Computed values

CdNiCl₄ (C2/m), ε_[010] = -2.4%, uniaxial
functional: rVV10
net magnetization: 0.33 μ_B/atom